Calculated properties

HSE06 on r2SCAN geometries predicts that P substituting for Si at an a-type threading edge dislocation (TED) in C1 Si1 (P6_3mc) (4H form, slip vector 1/3⟨11-20⟩ on (1-100), line sense along [0001], best core structure found by energy, defect repeat distance along the line 10.1 Å) (remark: the same calculation in r2SCAN missed its lab check in Si; may not be converged with the cell's size; a better reconstructed core would probably bind less) has a defect–dislocation interaction energy, attraction counted as positive, Fermi energy 0.97 eV above the valence band edge of 1.05 eV and a defect–dislocation interaction energy, attraction counted as positive, Fermi energy 1.89 eV above the valence band edge of 1.73 eV.
r2SCAN on RPBE geometries predicts that substitutional Si on the Ni site at the 1/2⟨110⟩ edge dislocation in Ni (Fm-3m) (dislocation with b = 1/2⟨110⟩ lying along ⟨112⟩ in the (111) slip plane, defect–image distance 8.7 Å along the line) (remark: this method missed its lab check) has a binding energy to the dislocation (positive = attractive) of 0.17 eV.
dielectric-dependent r2SCAN hybrid on r2SCAN geometries gives P substituting for N at a c-type threading screw dislocation (TSD) in AlN (aluminum nitride) (P6_3mc) (screw dislocation, b = [0001], line parallel to b, lowest-energy core configuration found, 1 defect per 10.0 Å of dislocation length) (remark: the same calculation in r2SCAN missed its lab check in Si; the core shifts or is rebuilt, so it depends on the defects' spacing) a defect–dislocation binding energy for q = 0, positive for attraction of 4.52 eV.
RPBE on PBEsol geometries gives substitutional Ni on the Ta site at the 1/2⟨111⟩ edge dislocation in Ta (Im-3m) (dislocation with b = 1/2⟨111⟩ lying along ⟨112⟩ in the (110) slip plane, defect–image distance 8.0 Å along the line) (remark: the same calculation in r2SCAN missed its lab check) a binding energy to the dislocation (positive = attractive) of 0.81 eV.
HSE06 on r2SCAN geometries gives Be_i at the B-terminated core of the 30° Shockley partial in As1 B1 (F-43m) (Burgers vector 1/6⟨112⟩, line along ⟨110⟩, glide plane (111), core structure: glide set, with its core atoms paired along the line, one defect per 13.5 Å of line) (remark: the same calculation in r2SCAN missed its lab check in Si) a binding energy to the dislocation (positive = attractive) for a mid-gap Fermi level, charge state 0 at the core and +2 in the bulk of 2.58 eV and a defect–dislocation binding energy for q = 0, positive for attraction of 3.63 eV.
r2SCAN predicts that the In vacancy at the In core of the 30° Shockley partial in InP (F-43m) (Burgers vector 1/6⟨112⟩, line along ⟨110⟩, glide plane (111), core structure: glide set, with its core atoms paired along the line, one defect per 16.7 Å of line) (remark: this method missed its lab check in Si; the core shifts or is rebuilt, so it depends on the defects' spacing; includes the potential of a charged line, which depends on the cell; a neighbour fills the vacancy at the core or in the bulk) has a defect–dislocation interaction energy, attraction counted as positive, Fermi energy 0.56 eV above the valence band edge of 1.93 eV and a defect–dislocation interaction energy, attraction counted as positive, Fermi energy 1.01 eV above the valence band edge of 1.50 eV.
r2SCAN predicts that magnesium on the gallium sublattice at the Ga-core Lomer dislocation in GaP (gallium phosphide) (F-43m) (Burgers vector 1/2⟨110⟩, line along ⟨110⟩, glide plane (001), core structure: 5/7 ring, one defect per 15.4 Å of line) (remark: this method missed its lab check in Si; includes the potential of a charged line, which depends on the cell; the crystal between the cell's cores is strongly sheared) has a defect–dislocation binding energy for q = -1, positive for attraction of 0.49 eV.
HSE06 on r2SCAN geometries predicts that Zn_i at the As-terminated core of the 30° Shockley partial in AlAs (aluminum arsenide) (F-43m) (Burgers vector 1/6⟨112⟩, line along ⟨110⟩, glide plane (111), core structure: glide set, with its core atoms paired along the line, one defect per 16.1 Å of line) (remark: the same calculation in r2SCAN missed its lab check in Si) has a defect–dislocation interaction energy, attraction counted as positive, Fermi energy 0.68 eV above the valence band edge of 1.47 eV and a defect–dislocation interaction energy, attraction counted as positive, Fermi energy 1.34 eV above the valence band edge of 2.78 eV.